V2TaSbO10 (space group P2_1/c), hydrogen interstitial defect (H(i)) by the study of a defect (r2SCAN+rVV10, against HSE06's band edges) => formation energy of interstitial H⁺ with the Fermi level at the valence band maximum (H2 gas reference) -2.92 eV
tantalum vanadium oxide TaVO5 (space group P2_1/c), hydrogen interstitial defect (H(i)) by the study of a defect (r2SCAN+rVV10, against HSE06's band edges) => formation energy of interstitial H⁺ with the Fermi level at the valence band maximum (H2 gas reference) -2.72 eV
NbVO5 (space group P21/c), interstitial H by the study of a defect (r2SCAN+rVV10, against HSE06's band edges) => formation energy of interstitial H⁺ with the Fermi level at the valence band maximum (H2 gas reference) -2.84 eV